Computed values

When TiNi6Ge6 (P6/mmm, #191) is calculated with DFT-HSE06 (remark: doubtful: it includes the strain energy of another functional's geometry), the formation enthalpy is -0.38 eV/atom.
When TaNiGe (P4/nmm) is calculated with optB88-vdW, the density of states N(E) averaged over approximately E_F ± 0.2 eV is 0.802 states/eV per atom.
We ran MS1 on In3BN2P2 (P3m1) (-3.6% biaxial strain in the (0001) plane, other dimensions held) and found that its computed band gap is 0.00 eV.
When W2Pt2AlCu (P21/m, #11) (biaxial ε_∥ = -3%, (001) plane) is calculated with DFT-r2SCAN (remark: doubtful), the maximum first-shell bond length around tungsten is 2.977 Å.
When potassium hexabromostannate (K2SnBr6) (I4/m, #87) (in the K2GeBr6 lattice) is calculated with DFT-HSE06, the computed lowest direct bandgap is 2.781 eV and the median optical excitation energy is 9.075 eV.
When rhenium ditelluride (ReTe2) (P-6m2, #187) is calculated with rev-vdW-DF2, the formation enthalpy is 0.22 eV/atom.
We ran PET-OMat-S (machine-learned potential) on UPt2Sn (P63/mmc, #194) (biaxial ε_∥ = +1.6%, (0001) plane) (remark: doubtful: it relaxed to a cell whose proportions differ from the given one's by over 8%) and found that its strain energy E_s is 3.862 meV atom⁻¹ and its mean in-plane stress σ_∥ (positive = tensile) is 1.610 GPa.
When BaZnBi2 (I4/mmm, #139) is calculated with vdW-DF2, the density of states N(E) averaged over approximately E_F ± 0.2 eV is 0.196 states/eV per atom.
When CrAs2Se6 (R3, #146) (biaxial ε_∥ = +0.8%, (0001) plane) is calculated with HSEsol, the net spin moment is 0.22 μ_B/atom.
We ran MGGAC on NbCu3 (Pm-3m, #221) (remark: doubtful) and found that its largest local spin magnetic moment μ_spin is 0.012 μ_B.
When Sn3PbTe4 (Pm-3m, #221) (under 1.5 GPa) is calculated with DFT-r2SCAN, the lattice parameter a is 6.347 Å, the density ρ is 6.974 g cm⁻³, the average nearest-neighbor distance is 3.173 Å, the shortest Sn–neighbor distance in the first coordination shell is 3.173 Å, the maximum first-shell bond length around tin is 3.173 Å and the volume change is -3.135 %.
We ran DFT-PBEsol on RbZnAuTe2 (Cmme, #67) and found that its volume is 32.2 Å^3/atom.
We ran DFT-r2SCAN on silver gallium oxide (AgGaO2) (P3m1, #156) and found that its conduction-band effective mass is 0.26 mₑ.
We ran DFT-HSE06 on PX-phase PbTiO3 (I4/m) (at 5 GPa) and found that its computed lowest direct bandgap is 3.278 eV.
We ran DFT-PBEsol on RuNi2Pt2Pd (I4mm, #107) and found that its net spin moment is 0.17 μ_B/atom.
When Cs3H2F (I4/mmm, #139) is calculated with PET-MAD-S 1.6 (machine-learned potential) (remark: without LO-TO splitting), the highest Γ-point phonon frequency is 600 cm^-1.